Computed values

Crystal  System  Functional  Remark  Result
a-GeSe2  reaction Ge-Se + NH3 → Ge-NH2 + H-Se of one molecule with one Ge-Se bond, mean of representative bonds, n = 3  rev-vdW-DF2 on r²SCAN+rVV10 geometries  the same calculation in r2SCAN+rVV10 missed its lab check on reaction energies; a learned potential made the glass  ΔrE relative to the infinitely separated molecule and glass, negative if exoergic 0.82 eV
elementary step CH2N(CH)CH2* + * → CH2NCH2* + CH* on Pt(111)  -  optB88-vdW//rev-vdW-DF2  not checked against measurements  surface reaction energy ΔE, each adsorbate in its own cell -0.75 eV
CCCC(CF2)O* dissociating to CCCC(CF)O* + F* on Al/Cu-terminated η2-CuAl(001) (b < c < a)  -  RPBE//rev-vdW-DF2  not checked against measurements; the surface itself rearranges  surface reaction energy ΔE, each adsorbate in its own cell -1.53 eV
C2H2 decomposition (C2H2* → 2 CH*) on Al/Co-terminated CoAl(110) predosed with 4.4 AlCl per nm²  periodic surface cell of 0.91 square nanometres  r²SCAN+rVV10//rev-vdW-DF2  not checked against measurements; the slab's lower magnetic state isn't used  surface reaction energy ΔE, each adsorbate in its own cell 0.46 eV
the reaction Al(CH2CHCH2)(N(CH3)2)* → Al(N(CH3)2)* + CH2CHCH2* on Al-terminated NiAl(100)  -  optB88-vdW//rev-vdW-DF2  this method puts whole depositions too far uphill  surface reaction energy ΔE, each adsorbate in its own cell -0.45 eV
amorphous SrTiO3  reaction Ti-O + HCl → Ti-Cl + H-O of one molecule with one Ti-O bond, at one 1.78 Å bond picked for a low product, with the attacked Ti bonded to 4 O, and the leaving O to 1 Ti and 3 Sr at angles of 91°, 107° and 148° to the bond  r²SCAN on r²SCAN+rVV10 geometries  the same calculation in r2SCAN+rVV10 missed its lab check on reaction energies; a learned potential made the glass; other bonds change too; the search is unsure in glasses with a metal; the molecule falls apart with no barrier; the attacked bond doesn't fully break; includes a lasting rearrangement of the glass  ΔrE relative to the infinitely separated molecule and glass, negative if exoergic -1.19 eV
conversion of surface-bound CH3CH2OH to surface-bound CH3CH2O and one H adatom on Rh(111) with acac preadsorbed at an areal density of 1.9 nm⁻²  1.57 nm² cell, acac: acetylacetonate  rev-vdW-DF2  not checked against measurements  surface reaction energy ΔE, each adsorbate in its own cell 0.15 eV
elementary step CH3OH* → CH3O* + H* on the Al/Cu-terminated θ-CuAl2(101) surface  -  RPBE//rev-vdW-DF2  not checked against measurements  surface reaction energy ΔE, each adsorbate in its own cell -0.73 eV